Calculated properties

crystal	space group	case	measured	functional	remark	γ_surf [J m⁻²]
K2SnBr4	C2/m	(100) surface, 12.4 Å film	-	optB88-vdW	doubtful: it includes the strain energy of another functional's geometry	0.25
YAgS2	P2/m	(100) surface, 6.5 Å film	-	GGA-PBEsol	-	0.37
GeNi₄Si	Pmn2₁	(1 0 0) facet, film thickness 3.7 Å	-	LDA	doubtful: it includes the strain energy of another functional's geometry	2.39
Sr-Mg-Ga compound SrMg₄Ga₂	Cmmm	(1 0 0) facet, film thickness 11.3 Å	-	HSE06	doubtful: it includes the strain energy of another functional's geometry	0.88
FrNa2AsS4	I-42m	(100) surface, 3.6 Å film	-	PET-MAD-S 1.6 (machine-learned potential)	-	0.30
Rh5Pd	P4/mmm	(110) surface, 5.7 Å film	-	HSE06	doubtful: it includes the strain energy of another functional's geometry	2.39
Ta-W compound Ta₂W₃	P4/mmm	(0 0 1) facet, film thickness 8.0 Å	-	PET-OMAD-S (machine-learned potential)	-	4.38
RuSb (ruthenium antimonide)	Pnma	(0 1 0) facet, film thickness 3.8 Å	-	GGA-PBEsol	-	1.12
Ca₃YHf₂As₆ (calcium yttrium hafnium arsenide)	C2/m	(0 1 0) facet, film thickness 17.8 Å	-	GGA-PBEsol	-	1.20
calcium carbonate-IIIb	-	(0 0 1) facet, film thickness 12.4 Å	CaCO3 (R-3c): surface energy 0.23 J/m² (experimental)	GGA-PBEsol	-	0.42
Mg-Ga compound Mg₃Ga	Pm3̄m	(1 1 1) facet, film thickness 5.0 Å	-	HSE06	doubtful: it includes the strain energy of another functional's geometry	0.59
Mg-Pd-Al compound Mg₂Pd₅Al	Pbam	(1 0 0) facet, film thickness 5.4 Å	-	GGA-PBEsol	-	1.74
HfTiNbN₃ (hafnium titanium niobium nitride)	P3m1	(112̄0) facet, film thickness 9.3 Å	-	GGA-PBEsol	-	2.70
Ga₂V₂O₇ (gallium vanadium oxide)	C2/m	(1 1 0) facet, film thickness 4.9 Å	-	HSE06	doubtful: it includes the strain energy of another functional's geometry	0.61
CrAs2	C2/m	(100) surface, 15.3 Å film	-	vdW-DF2	doubtful: it includes the strain energy of another functional's geometry	0.27
lithium cadmium borate	P1̄	(0 0 1) facet, film thickness 11.0 Å	-	r²SCAN	-	0.40
Sr-Rh-Zn compound Sr₂RhZn	R3m	(112̄0) facet, film thickness 6.5 Å	-	r2SCAN+D3(BJ)	-	0.83
Fe-Pt-Pd-Ni compound Fe₅PtPdNi₃	Amm2	(0 1 0) facet, film thickness 3.6 Å	-	BLYP	doubtful: it includes the strain energy of another functional's geometry	1.63
TiRh2Sn	I4/mmm	(100) surface, 8.2 Å film	-	vdW-DF3-opt2	doubtful: it includes the strain energy of another functional's geometry	2.04
Y5PtAu4	P4/mmm	(110) surface, 10.0 Å film	-	GGA-PBEsol	-	1.10
La-Cu-Ga compound LaCuGa	P6̄2m	(101̄0) facet, film thickness 18.2 Å	-	r²SCAN	-	1.09
AlSbTe₃	P1̄	(1 0 0) facet, film thickness 8.1 Å	-	SCAN+rVV10	doubtful: it includes the strain energy of another functional's geometry	0.17
Fe-Pd compound FePd₃	I4/mmm	(1 0 0) facet, film thickness 7.7 Å	-	HSE06	doubtful: it includes the strain energy of another functional's geometry	1.57
Au8CuGe2	C2/m	(010) surface, 5.3 Å film	-	HISS	doubtful: it includes the strain energy of another functional's geometry	0.78